First-principles data

Calculations on the CuHfNS (11-20) surface (#166) (9.0 Å thick film) with HSE12 yield a theoretical minimum direct band gap of 2.283 eV.

Calculations on the Hf2Pt2InSb (110) surface (#122) (4.5 Å thick film) with DFT (PBEsol) (remark: doubtful: the gap is so narrow that the bands may be crossed or inverted) yield a theoretical minimum direct band gap of 0.057 eV.

With HISS, we obtain for the low-temperature orthorhombic NaCN (001) surface (#59) (19.4 Å thick film) a theoretical minimum direct band gap of 6.956 eV.

With hybrid DFT (HSE06), we obtain for the In4AlSb5 (100) surface (#119) (4.6 Å thick film) a theoretical minimum direct band gap of 1.585 eV.

Calculations on the (100) surface of Sr4PbSe5 (I4/m) (14.7 Å film) with DFT (PBEsol) yield a theoretical minimum direct band gap of 1.932 eV.

With HLE16, we obtain for the (100) surface of Cd5STe4 (I-4m2) (6.8 Å film) a theoretical minimum direct band gap of 1.985 eV.

Calculations on the (100) surface of InAlS2 (C2) (15.0 Å film) with hybrid DFT (HSE06) yield a theoretical minimum direct band gap of 1.716 eV.

Calculations on a 2D form of HBiSe2O6 (#36) (1L) with HSE12 yield a theoretical minimum direct band gap of 5.540 eV.

With r2SCAN+D3(BJ), we obtain for a 2D form of WMoS2Te2 (#10) (N = 2 layers) a theoretical minimum direct band gap of 1.414 eV.

With DFT (LDA), we obtain for the CaAl2Te4 (100) surface (#97) (16.0 Å thick film) a theoretical minimum direct band gap of 1.597 eV.

With hybrid DFT (HSE06), we obtain for the Sc2Se3 (010) surface (#11) (5.7 Å thick film) a theoretical minimum direct band gap of 2.095 eV. In the lab, bulk Sc2Se3 (Fddd) shows a band gap of 2.13 eV.

Calculations on a 2D form of Pt4S2Se3Te3 (#8) (1L) with HISS yield a theoretical minimum direct band gap of 1.313 eV.